Computed values

According to r²SCAN+U, TaFeNi<sub>2</sub>O<sub>6</sub> in R3, #146 (at a temperature of 300 K) has a 50% thermal conductivity accumulation frequency of 65 1/cm and a 90% thermal conductivity accumulation frequency of 167 1/cm.